Calculated properties

| compound | space group | functional | result |
|---|---|---|---|
| CuTiVS4 | Pmma | r²SCAN | V local moment 1.65 μ_B |
| V3CrSe8 | R-3m | r²SCAN+rVV10 | Cr local moment -2.52 μ_B; V local moment 1.09 μ_B |